Calculated properties

elemental silver was studied in DFT-LDA (remark: doubtful), where its DOS near EF (about ±0.4 eV) equals 0.275 states/eV per atom.
Within PET-OMat-S (machine-learned potential), CeCuZnP2 in P3m1 is found to have a volume per atom of 19 Å³/atom.
Within PBE+D3(BJ), a two-dimensional structure of Sb2SeTe2 (180°-twisted bilayer, Te-on-Se stacking) (remark: doubtful) is found to have a conduction band minimum below the vacuum level of 5.0 eV.
trigonal CrMoN2 in No. 164 was studied in DFT (PBE) (remark: doubtful), where its unit-cell parameter a equals 2.797 Å, its unit-cell edge length c equals 5.397 Å, its volumetric mass density equals 7.988 g/cm3, its ⟨dNN⟩ equals 2.075 Å and its Cr–neighbour distance averaged over the 6 closest atoms equals 2.043 Å.